Simulation summary

Compound; Case; Method; Remark; Result
Hf(NEt2)4 adsorbed on hydroxylated α-Al2O3(0001), with 15.3 bridging OH per nm²; 0.73 intact molecules per nm²; r2SCAN+rVV10; -; "energy cost of deforming the surface to its adsorbed geometry 0.03 eV; energy cost of distorting the adsorbate from its free geometry to its adsorbed geometry 0.15 eV; interaction energy of adsorbate and substrate frozen in their adsorbed geometries -1.39 eV; adsorption energy contribution from nonlocal vdW correlation -0.90 eV"
gas-phase dissociation La(CF3)2⁺ (rearranged) → La(CF3) + CF3⁺; -; ωB97M-V//ωB97X-D3(BJ); "not checked against measurements; spin-contaminated"; 0 K dissociation energy 8.18 eV